Calculated properties

Compound  System  Theory  Remark  Result
reaction MoCp2Cl2* → MoCp2Cl* + Cl* on Mo(110) precovered with 11.4 Si per nm²  surface cell area 1.75 nm²  harmonic transition-state theory on optB88-vdW//rev-vdW-DF2  the same calculation in rev-vdW-DF2 missed its lab check on clean surfaces' barriers; may be too fast, as any rise to the separated fragments isn't counted  log10 of the fraction of gas-phase collisions with the surface that lead to reaction at 300 °C 0.0
the reaction Ru(dmpd)2* → Ru(CH3C(CH)CHC(CH2)CH3)(dmpd)* + H* on Ru(10-15) precovered with 5.9 CO per nm²  1.69 nm² cell, dmpd: 2,4-dimethylpentadienyl  harmonic transition-state theory on RPBE//rev-vdW-DF2  any barrier to entering the layer is left out; may be too fast, as any rise to the separated fragments isn't counted  log10 γ (reaction probability per gas-phase collision with the surface, no blocking by the layer, 300 °C) -17.1
reaction Rh(MeCp)(chd)* → Rh(chd)* + (MeCp)* on Rh(211) precovered with 1.7 (MeCp) per nm²  1.78 nm² cell, chd: 1,3-cyclohexadiene  harmonic transition-state theory on rev-vdW-DF2  this method missed its lab check on clean surfaces' barriers; the layer has a lower arrangement that the search missed; the barrier may be far too high, as the top wasn't joined to the reactant; no saddle, as the path falls straight to the products; may be too fast, as any rise to the separated fragments isn't counted  log10 γ (reaction probability per gas-phase collision with the surface, no blocking by the layer, 300 °C) 0.0
reaction Ir(C2H4)2(acac)* → Ir(CH3C(O)CC(CH3)O)(C2H4)2* + H* on Ir(111) precovered with 6.2 CH3 per nm²  1.61 nm² cell, acac: acetylacetonate  harmonic transition-state theory on RPBE//rev-vdW-DF2  may be too fast, as any rise to the separated fragments isn't counted  log10 γ (reaction probability per gas-phase collision with the surface, no blocking by the layer, 300 °C) -44.3